Calculated properties

compound & symmetry & case & theory & γ_surf [J/m^2] \\
\hline
GdAuTe2 (gadolinium gold telluride) & C2/m, monoclinic & (001) surface & r2SCAN & 0.16 \\
NaCl-type thorium monoantimonide & - & (100) surface & r²SCAN+rVV10 & 0.83 \\
Rb3Mn2Br7 (rubidium manganese bromide) & I4/mmm, tetragonal & (001) surface & r2SCAN & 0.09 \\
Mn3Fe3Ga2 intermetallic & P-6m2, hexagonal & (0001) surface & r2SCAN & 1.70 \\